According to HSE06, the Cl_Se–P_Se center in 2H-WSe2 (2H polytype, at the measured lattice, charge 0, C3v symmetry) has a ⟨d(P–W)⟩ over 3 W neighbors of the defect P of 2.429 angstrom and a ⟨d(Cl–W)⟩ over 3 W neighbors of the defect Cl of 2.450 angstrom.